crystal  space group  system  method  remark  result
TiNiCuCd  P4mm, no. 99  in the unit cell of TiNiCuZn  PW91  -  computed band gap 0.0 eV
ZrWS2  Pmm2, no. 25  -3% axial strain in the [010] direction  GFN1-xTB (tight binding)  doubtful: it relaxed to a cell whose proportions differ from the given one's by over 8%  density of states within about 0.2 eV of the Fermi level 0.813 states/eV per atom; mean Fermi velocity 2.001 10⁵ m/s; energy relative to the unstrained cell 5.443 meV/atom; uniaxial stress, positive in tension -2.456 GPa
PbMgSSe  Pm, no. 6  -  rev-vdW-DF2  -  volume 25 Å³/atom
Ga3SbTe6  -  nanosheet  HSE06  doubtful  electron affinity 4.5 eV
MnRu3Pt2Pd2  Pmmm, no. 47  in the unit cell of MnFe3Pt2Pd2  PBEsol  -  density of states within about 0.2 eV of the Fermi level 1.143 states/eV per atom; spin polarisation near the Fermi level 15.81 %; largest spin moment on one atom 1.863 μB
MoMn4BP  Cmc2_1, no. 36  -  PBE  -  formation energy -0.3 eV/atom
CdHgZnTe3  P3m1, no. 156  -3.6% isotropic strain within the (0001) plane  Stillinger-Weber (force field)  -  energy relative to the unstrained cell 22.13 meV/atom; mean in-plane stress, positive in tension -3.021 GPa
ZnSiN2  P3m1, no. 156  -  PBEsol  without LO-TO splitting  highest zone-center phonon frequency 999 cm-1